Computed values

Task: estimate the r2SCAN with HSE06 band edges result for a film of PdSi on InGaP2(110) (remark: this method failed a lab check: a barrier's change between two contacts on one III–V crystal; this method failed a lab check: a barrier's change between two nitrides or other such compounds on Si or Ge).
Answer: ΦBn 0.93 eV and ΦBp 0.80 eV

Q: What does r2SCAN with HSE06 band edges give for a film of Ta on Si(110)?
A: The ΦBn is 0.46 eV and the ΦBp is 0.66 eV.
As measured, Ta on Si has a Schottky barrier for electrons of 0.59 eV (n-type; contact is a silicide of the listed metal).

Task: estimate the r2SCAN+rVV10 with HSE06 band edges result for P4/mmm FePt(100) on P21/c LaTaO4(001) (remark: this method failed a lab check: a barrier's change between two metals on one substrate).
Answer: ΦBn 0.53 eV and ΦBp 4.47 eV

Q: What does r2SCAN+rVV10 with HSE06 band edges give for the Mo(111)/single-layer InSe contact (remark: the sheet didn't stay whole; this method failed a lab check: a barrier's change between two contacts, against spectra)?
A: The ΦBn is 1.006 eV and the ΦBp is 1.406 eV.

Task: estimate the r2SCAN with HSE06 band edges result for Ni5Ga3 on InAs(110) (remark: this method failed its lab check).
Answer: ΦBn -0.52 eV and ΦBp 0.77 eV

Q: What does r2SCAN with HSE06 band edges give for a film of Nb3In on 4H-SiC(0001) (remark: this method failed its lab check)?
A: The ΦBn is 0.98 eV and the ΦBp is 2.15 eV.

Task: estimate the r2SCAN+rVV10 with HSE06 band edges result for Tl(0001)/fluorite-structured PbF2(110).
Answer: ΦBn 2.01 eV

Q: What does r2SCAN+rVV10 with HSE06 band edges give for cubic HfN(100) on tetragonal PdSe(001) (remark: this method failed a lab check: a barrier's change between two metals on one substrate)?
A: The ΦBn is 0.08 eV and the ΦBp is 0.83 eV.

Q: What does r2SCAN+rVV10 with HSE06 band edges give for cubic Co2MnSi(111) on cubic C(111) (remark: this method failed a lab check: a barrier's change between two metals on one substrate)?
A: The ΦBn is 4.01 eV and the ΦBp is 1.29 eV.

Task: estimate the HSE06 result for Zr in place of Pt at the interface of PtSi(110) on Si0.5Ge0.5(111) (1.25×10¹⁴ per cm²) (remark: another sort of site lies lower; the Fermi level reaches a band edge; an idealized interface; the same calculation in r2SCAN failed its lab check).
Answer: electron Schottky barrier height 0.88 eV and ΦBp 0.04 eV

Q: What does r2SCAN with hybrid band edges give for Hf0.6Al0.4O1.8 on top of GaSb (remark: a learned potential made the glass; this method failed its lab check)?
A: The conduction band discontinuity (Hf0.6Al0.4O1.8 relative to GaSb) is 2.454 eV and the valence band discontinuity (barrier for holes) is 3.611 eV.

Q: What does r2SCAN+rVV10 with HSE06 band edges give for rhombohedral As(0001) on tetragonal CuAlS2(101) (remark: this method failed a lab check: a barrier's change between two metals on one substrate)?
A: The ΦBn is 1.61 eV and the ΦBp is 1.52 eV.